Calculated properties

| crystal | space group | case | theory | remark | result |
|---|---|---|---|---|---|
| bare Rh(111) | - | ordered monolayer of the thiol C10H5F17S (R-SH → RS* + ½ H2, R = 1H,1H,2H,2H-perfluorodecyl), 2.3 molecules per nm², 1 per cell | r²SCAN+rVV10 on rev-vdW-DF2 geometries | not checked against measurements | SAM formation energy per molecule vs the unfunctionalized surface and gas-phase precursor (negative if exothermic) -2.98 eV; Φ_bare 5.24 eV |
| boron arsenide | F-43m | (111)[11-2] shear superimposed on a constant hydrostatic tensile stress of 2 GPa, other stress components relaxed, stress and strain relative to the hydrostatic state | DFT (r2SCAN) | - | strain enthalpy at 21% shear strain 186.6 meV/atom; strain enthalpy at 24.5% shear strain 241.6 meV/atom; strain enthalpy at 28% shear strain 300.1 meV/atom; strain enthalpy at 31.5% shear strain 360.9 meV/atom; strain enthalpy at 35% shear strain 423.4 meV/atom; strain enthalpy at 38.5% shear strain 486.1 meV/atom |
| *IrF6 + *Si → *IrF5 + *SiF on Ir(100) | - | - | RPBE//rev-vdW-DF2 | this method puts whole depositions too far uphill | reaction energy with each species adsorbed separately -3.10 eV |
| amorphous SiO2 with 4.1 OH per nm² | - | O atom (in ClOV; bonded to V; accepting an H bond from O) of the adsorbed product of the step O-H* + O-VOCl2* → (O)2VOCl* + HCl (earlier: VOCl3 binds at O-H and loses Cl as HCl), coverage 0.69 per nm² | r²SCAN+rVV10 | one small patch, and a learned potential made the glass; the surface is metastable, as it has a lower form; the product may have lower forms | O-V bond distance 1.57 Å; H···acceptor distance of the hydrogen bond accepted from O 2.01 Å; perpendicular height above the outermost heavy atom of the adsorbate-free substrate 0.6 Å |
| α-quartz germania | P3_121 | Y-vacancy pair (Y_Ge–V_O), most stable configuration of each charge state | hybrid DFT (HSE06) | not checked against measurements | formation enthalpy change ΔHf of the defect (q = +1, EF = E_VBM) at -1.5% hydrostatic volumetric strain 11 meV; formation enthalpy change ΔHf of the defect (q = +1, EF = E_VBM) at +1.5% hydrostatic volumetric strain -21 meV; strain-induced shift in formation energy under -2% in-plane biaxial strain on (001), q = +1, EF = E_VBM 13 meV; strain-induced shift in formation energy under +2% in-plane biaxial strain on (001), q = +1, EF = E_VBM -62 meV; formation enthalpy change of the defect in charge state +1 with uniaxial loading along [100] to -1% strain, preferred orientation, Fermi energy at the valence-band edge -4 meV; formation enthalpy change of the defect in charge state +1 with uniaxial loading along [100] to +1% strain, preferred orientation, Fermi energy at the valence-band edge -10 meV |
| polar Pca2₁ phase of HfO2 with 6.25 cat.% Al and H on 3.12% of anion sites | - | stress-free cell, one SQS of composition Hf30Al2O62H2, uniform +P to -P reversal, polar ↔ spacer layers | r²SCAN+rVV10 | not checked against measurements | total energy change on polarization reversal with the dopant configuration frozen 37.9 meV per formula unit; half of the polarisation reversal 2P_s along the c-axis 47.7 μC/cm2 |
| Ge(001)-(2×1) with all other surface sites capped by Cl | - | reaction Ge2H6(g) → Ge2H5* + H* (dissociative adsorption) at the two atoms of one dimer (bare Ge and bare Ge), 2.56 nm² supercell | RPBE//r²SCAN+rVV10 | not checked against measurements | ΔE_ads before reaction (negative if bound) -0.12 eV; reaction energy relative to the separated reactants -0.89 eV |
| gaseous Cr(CO)4(PMe3) | - | name: tetracarbonyl(trimethylphosphine)chromium | ωB97M-V//ωB97X-D3(BJ) | - | carbon 2p content of the orbital containing the added electron in the relaxed negative ion 36 %; chromium 3d content of the orbital containing the added electron in the relaxed negative ion 33 %; oxygen 2p content of the orbital containing the added electron in the relaxed negative ion 16 %; proportion of the additional electron's orbital in the relaxed negative ion not described by the free atoms' occupied shells 6 %; RMS orbital radius of the additional electron in the relaxed negative ion 2.0 Å |
| formation of [TeO(H3SiO4)2(OH)3]⁻ and H2O from [TeO(H3SiO4)(OH)4]⁻ and H4SiO4 in aqueous media | - | ligand, in any protonation state: silicate | ωB97M-V/C-PCM//B3LYP-D4 with no outer waters | not checked against measurements, and ωB97M-V/SMD's mean absolute error on binding constants is 9.3 log units | log10(Keq) at T = 25 °C 1.5 |
| short-circuited W(110)/ZrO2(001)/W(110) capacitor with a polar Pca2_1 film | - | 8 cation planes thick, bcc W strained to fit the film, abrupt single-domain model, polarization counted from cubic fluorite, with 1/2 N added for each outermost cation at its top interface, polarized toward the top interface | r²SCAN+rVV10 | not checked against measurements; includes any change in the interface's reconstruction | formation energy with respect to the stoichiometric interface and N2 at 0 K, without corrections -2.27 eV per N added |
| Cp adsorbed on Si-terminated NiSi2(111) precovered with 5.2 CH3 per nm² | - | supercell area of 1.15 nm² | optB88-vdW//rev-vdW-DF2 | the same calculation in rev-vdW-DF2 missed its lab check on clean surfaces | formation energy ΔEf with respect to gaseous CH4 and H2 5.67 eV; ΔΔE_ads vs. clean surface (positive = weaker binding) 0.57 eV |
| the reaction Ru(hfac)2(CO)2* → Ru(CF3C(O)CC(CF3)O)(hfac)(CO)2* + H* on Ru(0001) precovered with 3.8 NH per nm² | - | 1.59 nm² cell, hfac: hexafluoroacetylacetonate | r²SCAN+rVV10//rev-vdW-DF2 | the same calculation in rev-vdW-DF2 missed its lab check on clean surfaces' barriers; any barrier to entering the layer is left out | transition-state energy relative to the gas-phase reactant -2.88 eV |
| Si on Hf's site near the interface of amorphous HfO2 on amorphous In3GaZn2O8 | - | 2.5 Å into the amorphous HfO2 from interface 1, at a site bonded to 8 O | hybrid DFT (HSE06) | one site in one model; this method missed its lab check | isotropic 17O hyperfine splitting constant of the atom bearing the most spin density, in the +1 charge state -86.7 MHz |
| Al(CH3)3 adsorbed on Al-terminated γ-TiAl(110) precovered with 17.5 F per nm² | - | 1.37 nm² cell | r²SCAN+rVV10//rev-vdW-DF2 | the same calculation in rev-vdW-DF2 missed its lab check on clean surfaces; the surface itself rearranges; an adsorbed state may be short-lived; the layer has a lower arrangement that the search missed; the search may have missed a lower arrangement of the layer; may include a further rebuilding of the surface; the slab's lower magnetic state isn't used | chemisorption or physisorption energy (negative if bound) -0.90 eV |
| Ti-site co-substituted CaTiO3 perovskite (1 In + 1 Ta, 8-f.u. cell) | - | lowest-energy configuration found, zero stress, space group P1, pseudocubic axes with a ≤ b ≤ c | DFT (LDA) | not checked against measurements; the cell is polar, so this may be a frozen ferroelectric's response; includes local shifts around the defects | ionic polarization P_ion (nominal charges) 6.1 μC/cm2 |
| one tantalum atom on an unsupported 1T-SnS2 monolayer with two sulfur vacancies, one on each side, at the closest possible distance | - | - | HSE06+rVV10 on r²SCAN+rVV10 geometries | the same calculation in r2SCAN+rVV10 missed its lab check | ΔETS for passing through the sheet (ref. adatom on pristine sheet) 0.43 eV |
| bare 2×2 adatom–rest-atom reconstructed (111) face of Si | - | N atom (bonded to 2 C, and to Si of the surface) of intact adsorbed pyridine, areal coverage of 0.65 per square nanometer | PBEsol ΔSCF on r²SCAN+rVV10 geometries | not checked against measurements; the real surface's full reconstruction is left out | nitrogen 1s core-level binding energy shift relative to N with 2 C neighbours in gaseous pyridine -1.08 eV |
| reaction Mo(N(CH3)2)4* → Mo(CH3NCH2)(N(CH3)2)3* + H* on Si-terminated tetragonal MoSi2(112) precovered with 6.1 Cl per nm² | - | supercell area of 1.65 nm² | RPBE//rev-vdW-DF2 | the surface itself rearranges; includes a transfer of charge that depends on the cell, and is probably overstated; the layer rearranges into a higher form than its reference, and a lower one may exist; the search may have missed a lower arrangement of the layer; may include a further rebuilding of the surface | activation energy (Ea) relative to the adsorbed reactant state 4.49 eV |
| zinc blende cadmium telluride | F-43m | P-vacancy pair (P_Te–V_Cd), charge -2, C3v symmetry, local vibrational mode: the 2nd highest of 2 | DFT (r2SCAN) | may lie within the host's longitudinal optical band | harmonic vibrational frequency 164 cm-1; harmonic vibrational frequency (64-site supercell, single k-point) 164 cm-1 |
| a-In-Zn-O (cation ratio In:Zn = 2:1) | - | Zn atom (bonded to 5 O; to 4 O without the defect; 1.53 Å from the defect) at an O vacancy (charge +2; the missing O was bonded to 2 In and 1 Zn; nearest metals Zn at 1.5 Å, In at 2.1 Å, Zn at 2.7 Å, In at 2.9 Å and Zn at 3.1 Å) | LAK on r²SCAN geometries | such values missed their lab check; a learned potential made the glass | ⁶⁷Zn NMR quadrupolar coupling parameter C_Q 23.4 MHz |
| short-circuited V/KNbO3/V heterostructure (tetragonal P4mm film, all layers (001)-oriented) | - | 16 cation planes thick, ending in NbO2 below and KO above, bcc V strained to fit the film, abrupt single-domain model, polarized away from the top interface, reached by spontaneous reversal from the opposite polarity | r²SCAN+rVV10 | not checked against measurements; the electrode is strained by up to 5.8%; sensitive to the k-mesh; carriers spilled into the film in r2SCAN+rVV10, so barriers and fields reflect a pinned band edge, not the interface | out-of-plane electric field Ez inside the film (negative if antiparallel to P) 0.5 MV/cm |
| Si–Si scission by aqueous NH4⁺/HF2⁻ in SiF3-SiH3 (Si cluster model) | - | associative route in 1 M pre-associated etchant with 3 extra explicit solvent waters | LC-ωPBE-D3(BJ)/SMD//B3LYP-D4 | this method missed its lab check; the change with temperature is unreliable | base-10 logarithm of the per-bond Eyring rate in s⁻¹ at 80 °C and a pre-associated etchant concentration of 1 mol L⁻¹ 1.0 |
| borophosphosilicate glass (BPSG) with 3 B and 2 P atoms per 14 Si atoms (Si28B6P4O75 cell) | - | reaction B-O + H2S → B-SH + H-O of one molecule with one B-O bond, at a representative 1.35 Å B–O bond, attacked B coordinated by 3 O, leaving O by 1 B and 1 Si, B–O–Si angle 142° | r²SCAN+rVV10 | the glass is a bond-switching model | change in zero-point energy on forming the prereaction complex from the gas-phase molecule and the empty glass 0.09 eV; ZPE correction to the TS energy (relative to the gas-phase molecule and the empty glass) 0.01 eV; ZPVE contribution to the reaction energy ΔEr (w.r.t. the gas-phase reactant and guest-free glass) 0.15 eV |
| rutile SnO2 | P42/mnm | Cr on Sn's site, in its lowest form at each charge | hybrid DFT (HSE06) | not checked against measurements | acceptor ionization energy (0/-) 1.69 eV; ∂(ε(0/-1) − E_VBM)/∂P 28 meV/GPa; rate of change with pressure of EC − ET for the (0/-1) level 27 meV/GPa |